[r2SCAN] La2Ni3Zn2 in C2/m: imaginary part of the interband dielectric function at 3 eV = 14, imaginary part of the interband dielectric function at 5 eV = 6.1
[r2SCAN] Pd2Pt9Sb in P4/mmm: imaginary part of the interband dielectric function at 0.5 eV = 142, imaginary part of the interband dielectric function at 0.75 eV = 101, imaginary part of the interband dielectric function at 1 eV = 71, imaginary part of the interband dielectric function at 1.25 eV = 52, imaginary part of the interband dielectric function at 1.5 eV = 35, imaginary part of the interband dielectric function at 2 eV = 22